DFT results

crystal	space group	system	method	surface formation energy [J/m²]
Rh5Pt3	P4/mmm	(110) surface, 7.7 Å film	DFT (PBEsol)	2.59